Computed values

DFT (PBE) predicts that Cu2InLaO4 (C2/m, #12) has a lowest zone-centre optic mode frequency (negative when imaginary) of 70.43 cm-1.
PET-OMat-S (machine-learned potential) gives TiMnZnPb (Pmm2) a lowest zone-centre optic mode frequency (negative when imaginary) of 62.31 cm-1.
DFT (PBE) predicts that Al2N5Sc3 (Immm, #71) has a lowest zone-centre optic mode frequency (negative when imaginary) of 71.98 cm-1.
PET-OMAD-S+D3(BJ) (machine-learned potential) predicts that HfS4Se2Sn2 (Cm, #8) has a lowest zone-centre optic mode frequency (negative when imaginary) of 48.74 cm-1.
MACE-MPA-0 (machine-learned potential) predicts that AsCuGaPt (P3m1, #156) has a lowest zone-centre optic mode frequency (negative when imaginary) of 67.45 cm-1.
PET-OMat-S (machine-learned potential) predicts that Ba2Ca5 (C2/m, #12) has a lowest zone-centre optic mode frequency (negative when imaginary) of 35.31 cm-1.
PBE+D3(BJ) gives MoO10SiV2 (P-4, #81) a lowest zone-centre optic mode frequency (negative when imaginary) of 117.2 cm-1 and a mean electronic dielectric constant ε∞ of 4.964.
DFT (PBEsol) predicts that AlCInTe (R3m, #160) has a lowest zone-centre optic mode frequency (negative when imaginary) of 71.10 cm-1.
PET-OMat-S (machine-learned potential) predicts that Ti2Co3Al3 (R3m) has a lowest zone-centre optic mode frequency (negative when imaginary) of 35.60 cm-1.
DFT (PBE) gives CuIrNi2 (Pmmm, #47) a lowest zone-centre optic mode frequency (negative when imaginary) of 109.8 cm-1.
PET-OMAD-S (machine-learned potential) gives AlAsGa2Sb2 (P3m1, #156) a lowest zone-centre optic mode frequency (negative when imaginary) of 40.37 cm-1.
DFT (PBEsol) predicts that As3Ga2In2Sb (Cm, #8) has a lowest zone-centre optic mode frequency (negative when imaginary) of 33.87 cm-1.
DFT (PBEsol) predicts that SnGeSeTe (Cm) has a lowest zone-centre optic mode frequency (negative when imaginary) of 16.02 cm-1.
PET-OMat-S (machine-learned potential) gives CMoNZr (P3m1, #156) a lowest zone-centre optic mode frequency (negative when imaginary) of 152.4 cm-1.
MACE-MPA-0 (machine-learned potential) gives Al3NPSb (Cm, #8) (remark: doubtful: it relaxed to a cell whose proportions differ from the given one's by over 8%) a lowest zone-centre optic mode frequency (negative when imaginary) of 98.21 cm-1.
PET-MAD-S 1.6 (machine-learned potential) gives MoSi6W2 (Fmmm, #69) a lowest zone-centre optic mode frequency (negative when imaginary) of 150.1 cm-1.
PET-OMat-S (machine-learned potential) predicts that Al5Co (P2/m, #10) has a lowest zone-centre optic mode frequency (negative when imaginary) of 99.71 cm-1.
PET-MAD-S 1.6 (machine-learned potential) gives IrPtGe2 (Pmc21) a lowest zone-centre optic mode frequency (negative when imaginary) of 49.49 cm-1.
PET-OMat-S (machine-learned potential) predicts that CTaTi (P3m1, #156) has a lowest zone-centre optic mode frequency (negative when imaginary) of 189.8 cm-1.
DFT (PBEsol) gives In2N4ScY (C2/m, #12) a lowest zone-centre optic mode frequency (negative when imaginary) of 118.7 cm-1.
DFT (PBE) predicts that LiNaSe (F-43m, #216) has a lowest zone-centre optic mode frequency (negative when imaginary) of 186.3 cm-1 and a mean electronic dielectric constant ε∞ of 4.064.
PET-OMAD-S (machine-learned potential) predicts that In2N5Sc3 (C2/m, #12) has a lowest zone-centre optic mode frequency (negative when imaginary) of 130.5 cm-1.
PET-OMat-S (machine-learned potential) gives AlCo2Pt (I4/mmm, #139) a lowest zone-centre optic mode frequency (negative when imaginary) of 141.8 cm-1.
PET-OMat-S (machine-learned potential) predicts that Co2MoNb3 (Fmm2, #42) has a lowest zone-centre optic mode frequency (negative when imaginary) of 128.3 cm-1.